We ran ωB97M-V//ωB97X-D3(BJ) on gaseous Pt(CO)2(NCMe) (name: (acetonitrile)dicarbonylplatinum) and found that its cation energy change on optimisation from the neutral molecule's geometry is -1.10 eV. We ran r2SCAN on an In atom (bonded to 6 O; 2.68 Å from the defect) at interstitial H (charge -1; as a hydroxyl; nearest metals Zn at 2.2 Å, Zn at 2.4 Å, In at 2.6 Å, In at 2.6 Å and In at 2.7 Å) in amorphous indium zinc oxide with an atomic In:Zn ratio of 1:1 (remark: such values missed their lab check, which had only other elements; a learned potential made the glass; metals trap two of the electrons, and in HSE06 such forms are almost never as stable as charge +1; includes a lasting rearrangement of the glass) and found that its indium-115 quadrupolar coupling C_Q is 218 MHz and its quadrupolar asymmetry is 0.53.